ScAlN2 (R3m), C substituting for N (next to 4 Sc), 1 in 16 by r²SCAN → lattice parameter a 3.254 Å, cell length c 32.70 Å, mean dopant-site bond length (CN = 4) 2.143 Å, relative change in volume per atom 0.812 %
Ti4In2C (I41/amd, no. 141), (001) slab, 6.4 Å slab by HSE06 → work function 3.81 eV
HfPtSi (P21/m, no. 11), (010) slab, 3.9 Å slab by PBEsol → surface energy γ 2.37 J/m2
Sc4BBi2 (I4/mmm), (001) surface, 7.5 Å film by LDA → work function 2.98 eV
LiNbIrAl (F-43m, no. 216), (110) slab, 10.8 Å slab by PBEsol → surface energy γ 2.39 J/m2
SnGe (R3m), neutral Sn vacancy (site 4 of 7), 42-atom cell, Sn-rich by HSE06 (remark: doubtful: it includes the strain energy of another functional's geometry) → E_form 1.48 eV
YNi11Si (C2/m), neutral Y-on-Ni antisite (next to 12 Ni, 1 Si and 1 Y), 26-atom cell by SOGGA → mean density of states in a window of roughly ±0.4 eV centred on EF 1.243 states/eV per atom, M_tot per cell 0.005 μB, largest on-site spin moment 0.001 μB
CdSnWO6 (P42nm, no. 102), neutral oxygen vacancy (V(O)) (3-fold site), supercell size: 36 atoms, reference: pure elements by HSE06 (remark: doubtful: it includes the strain energy of another functional's geometry) → E_form 3.35 eV
Ca2Co3O8 (C2/m, no. 12), nitrogen dopant on an oxygen site (N(O)) (site 1 of 3), 1 out of 16 by BEEF-vdW → mean density of states in a window of roughly ±0.4 eV centred on EF 0.482 states/eV per atom, degree of spin polarisation around EF -61.94 %, M_tot per cell 6.986 μB, largest on-site spin moment 0.846 μB
HfAu2Al (Fm-3m, no. 225), platinum dopant on a gold site (Pt(Au)), 1 out of 16 by r²SCAN (remark: doubtful) → ΔE_sub -1.32 eV
Zr3Pd5 (P4/mmm, no. 123) by r²SCAN → mean density of states in a window of roughly ±0.4 eV centred on EF 0.550 states/eV per atom
ordered W1.5Mo1.5Al (R32, no. 155), germanium dopant on an aluminum site (Ge(Al)), 1 out of 8 by vdW-DF-cx → mean density of states in a window of roughly ±0.4 eV centred on EF 0.438 states/eV per atom